Computed values

The neutral Li vacancy in CdLiRbS2 (space group I-4m2, tetragonal) (25-atom cell, chemical potentials of the pure elements) was studied in SCAN+rVV10 (remark: doubtful: it includes the strain energy of another functional's geometry), where its formation energy equals 3.4 eV.

F substituting for O in BaB2PbO6 (space group R-3) (1 in 24) was studied in GGA-PBEsol, where its calculated width of the largest electronic gap close to E_F equals 2.529 eV and its calculated E_gap (HOMO-LUMO) equals 0.123 eV.

Within GLLB-SC, BiCaBS4 (space group C2/m, monoclinic) (remark: doubtful) is found to have a m_e* of 0.48 m₀.

Within GGA-PBEsol, Zn5Au2Ca (1 0 0) (space group Immm, orthorhombic) (slab thickness = 9.5 Å) is found to have an E_vac − E_F of 3.9 eV.